Simulation summary

According to TM, RbBiS2 (R3m) has a cell volume per atom of 28 Å^3/atom.